Computed values

We ran SCAN+rVV10 on CdNa₂Cs₂P₂ (space group R3̄m) and found that its ΔHf is -0.39 eV per atom. We ran DFT-LDA on CoPt (space group Pmma) (remark: not the ground state; doubtful: it includes the strain energy of another functional's geometry) and found that its ΔHf is 0.04 eV per atom. Measurements on CoPt (P4/mmm) find a formation enthalpy of -26.8 kJ/mol (ordered).